Computed values

r2SCAN shifted to the HSE06 gap predicts that Ca2LuRuO6 (space group P2_1/c) has a computed optical absorption onset relative to Eg of 0.43 eV, an optical absorption edge at 10 μm⁻¹ (direct transitions only) of 3.00 eV, a linear absorption coefficient (direct transitions, 589 nm) of 0.00 per μm and a maximum theoretical PV efficiency for a 0.5-micrometer-thick absorber (direct absorption only) of 6.0 %.
r2SCAN shifted to the HSE06 gap gives PrNd2Pm3N6 (space group C2/m) (remark: 4f levels left out) a computed optical absorption onset relative to Eg of 0.15 eV, an optical absorption edge at 10 μm⁻¹ (direct transitions only) of 0.80 eV, a linear absorption coefficient (direct transitions, 589 nm) of 24 per μm and a maximum theoretical PV efficiency for a 0.5-micrometer-thick absorber (direct absorption only) of 17.1 %.
r2SCAN+U+rVV10 shifted to the HSE06 gap gives Rb2NiBr5 (space group I4mm) a computed optical absorption onset relative to Eg of 0.03 eV, an optical absorption edge at 10 μm⁻¹ (direct transitions only) of 0.90 eV, a linear absorption coefficient (direct transitions, 589 nm) of 3.8 per μm and a maximum theoretical PV efficiency for a 0.5-micrometer-thick absorber (direct absorption only) of 23.5 %.
r2SCAN shifted to the HSE06 gap predicts that BaSrSn (space group Pnma) has a computed optical absorption onset relative to Eg of 0.03 eV, an optical absorption edge at 10 μm⁻¹ (direct transitions only) of 1.36 eV, a linear absorption coefficient (direct transitions, 589 nm) of 49 per μm and a maximum theoretical PV efficiency for a 0.5-micrometer-thick absorber (direct absorption only) of 12.0 %.
r2SCAN shifted to the HSE06 gap with spin–orbit coupling predicts that Rb2YbI4 (space group I4/mmm) has a computed optical absorption onset relative to Eg of 0.00 eV, an optical absorption edge at 10 μm⁻¹ (direct transitions only) of 6.78 eV, a linear absorption coefficient (direct transitions, 589 nm) of 0.00 per μm and a maximum theoretical PV efficiency for a 0.5-micrometer-thick absorber (direct absorption only) of 10.5 %.
r2SCAN shifted to the HSE06 gap predicts that Pb2PtO6 (space group Pnnm) has a computed optical absorption onset relative to Eg of 0.21 eV, an optical absorption edge at 10 μm⁻¹ (direct transitions only) of 2.46 eV, a linear absorption coefficient (direct transitions, 589 nm) of 5.4 per μm and a maximum theoretical PV efficiency for a 0.5-micrometer-thick absorber (direct absorption only) of 24.5 %.
r2SCAN+rVV10 shifted to the HSE06 gap predicts that La7BBr12 (space group R-3) has a computed optical absorption onset relative to Eg of 0.07 eV, an optical absorption edge at 10 μm⁻¹ (direct transitions only) of 0.48 eV, a linear absorption coefficient (direct transitions, 589 nm) of 14 per μm and a maximum theoretical PV efficiency for a 0.5-micrometer-thick absorber (direct absorption only) of 8.2 %.
r2SCAN+rVV10 shifted to the HSE06 gap predicts that tin thiohypodiphosphate (Sn2P2S6) (space group C2/m) has a computed optical absorption onset relative to Eg of 0.76 eV, an optical absorption edge at 10 μm⁻¹ (direct transitions only) of 2.93 eV, a linear absorption coefficient (direct transitions, 589 nm) of 0.38 per μm and a maximum theoretical PV efficiency for a 0.5-micrometer-thick absorber (direct absorption only) of 12.3 %.